Computed values

ZB gallium arsenide, sodium incorporated on the gallium sublattice (Na$_{\mathrm{Ga}}$), charge -2, atom: As with 3 Ga at 2.39 Å and 1 Na at 2.60 Å, 2.6 Å from the defect
functional: r2SCAN ΔSCF
remark: such values missed their lab check; one k-point can split like atoms by about 0.3 eV
As 3d core-level shift (CLS) referenced to the ideal bulk crystal: -1.22 eV
initial-state contribution to the As 3d core-level shift relative to the perfect crystal: -1.30 eV
screening contribution to the As 3d binding-energy shift with respect to the pristine crystal: 0.08 eV